First-principles data

Nb5V2 (R-3m) | SCAN | DOS within ~0.2 eV of E_F 1.478 states/eV per atom
hexagonal Al1 C2 Ta5 (P-6m2) | rSCAN | DOS within ~0.2 eV of E_F 0.519 states/eV per atom
TaTi (P4/nmm), -3% biaxial strain in the (100) plane | BEEF-vdW | DOS within ~0.2 eV of E_F 1.943 states/eV per atom | average band velocity magnitude at E_F 3.118 10⁵ m/s | E(ε) − E(0) 13.71 meV atom⁻¹ | ⟨σ_∥⟩ (tension positive) -3.434 GPa
rhombohedral Al3 Cu3 Ru1 (R3m), under uniaxial strain of -1% in the [11-20] direction | AM05 | DOS within ~0.2 eV of E_F 0.552 states/eV per atom
Tl2Sc2Bi2S (I4/mmm) | rVV10 | DOS within ~0.2 eV of E_F 0.238 states/eV per atom
orthorhombic Al1 Mn3 Ta2 (Cmmm), under biaxial strain of -2.4% in the (001) plane | DFT-r2SCAN | DOS within ~0.2 eV of E_F 0.469 states/eV per atom | electron spin polarization in an energy window around E_F -79.85 % | largest atomic spin magnetic moment 0.999 μB
monoclinic Ag1 Ni1 Pt2 Si4 (Pm), under biaxial strain of -1.5% in the (001) plane | SCAN | DOS within ~0.2 eV of E_F 0.306 states/eV per atom
cubic H3 Hg1 K1 (Pm-3m) | DFT (LDA) | DOS within ~0.2 eV of E_F 0.110 states/eV per atom